First-principles data

MnGa<sub>6</sub> (Cmcm), substitutional cadmium impurity at the gallium site (site 2 of 3), substitution level 1/24 by GGA-PBEsol → average DOS within approximately ±0.4 eV of the Fermi level 0.360 states/eV per atom